Calculated properties

When a thin (101)-oriented layer of Nb2Pt (slab thickness of about 12 Å) is calculated with r2SCAN, the work function is 4.36 eV.
We ran r2SCAN on Ti2TaCo7Pt2 [P2/m] and found that its density of states within about 0.4 eV of the Fermi level is 0.810 states/eV per atom.